First-principles data

DFT-LDA predicts that AlBaAs2O8 (space group P-3m1, #164) has an atomic volume of 14 Å³/atom.